Simulation summary

crystal  symmetry  method  spectral width of the transparent region above the lowest plasmon frequency [eV]  width of the spectral range with hyperbolic behavior [eV]  chroma  CIELAB L*  a*  b* value
Hf$_4$CN$_2$S$_2$  P$\bar{3}$m1  r2SCAN+rVV10  0.00  0.72  18  61  16  10